Calculated properties

| crystal | symmetry | system | theory | remark | hole mass (harmonic mean over directions) [m_e] |
|---|---|---|---|---|---|
| CaSi2O5 | C2/c, monoclinic | constrained to the CaGe2O5 lattice | AK13 | doubtful | 3.280 |